First-principles data

A surface W atom (bonded to 10 W, and to Si of the adsorbate; level with the adsorbate-free surface's top heavy atom) beside reacted SiHCl3 (split into Cl2HSi (on W) and Cl (on W)) on adsorbate-free W (110) facet (adsorption density 0.88 nm⁻²) was studied in PBEsol ΔSCF on r2SCAN+rVV10 geometries (remark: its lab check passed, but had no case like this; other products may be lower), where its W 4f7/2 core-level binding energy (CLBE, Fermi-level reference, aligned to one measured peak) equals 31.23 eV and its W 4f7/2 chemical shift referenced to the substrate's own W 4f7/2 line equals -0.16 eV.
A W atom (bonded to 2 O at 2.25 to 2.33 Å and 6 W at 2.59 to 3.26 Å; in the electrode's outer plane) in a stack of W(110)/amorphous Al2O3/W(110) with an excess of 6.2 O atoms nm⁻² was studied in LAK ΔSCF on r2SCAN geometries (remark: atoms' shifts narrowly missed their lab check; one small model of the interface; the stack has a lower, rebuilt form), where its W 4f7/2 core-electron binding energy (CEBE) from the Fermi level, with one-line calibration to experiment equals 31.31 eV and its W 4f chemical shift from the mean binding energy in the electrode interior equals 0.12 eV.